low-density amorphous InGaZnO4 (4.75 g/cm³), O atom (bonded to 1 Ga and 3 Zn; to 1 Ga and 2 Zn without the defect; 3.57 Å from the defect) at an O vacancy holding one H (charge +1; as H on metal; the missing O was bonded to 2 Ga and 1 Zn; nearest metals Zn at 2.0 Å, Ga at 2.5 Å, Ga at 3.3 Å, In at 3.6 Å and In at 3.7 Å)
functional: r2SCAN
remark: not checked against measurements; a learned potential made the glass; includes a lasting rearrangement of the glass; without the cell's charged background, about 0.2 eV higher per unit of positive charge; with the core hole its sign may differ
initial-state O 1s binding-energy shift (relative to its element's mean in the defect-free film): -0.49 eV
initial-state O 1s binding-energy shift (relative to the same atom without the defect): -0.17 eV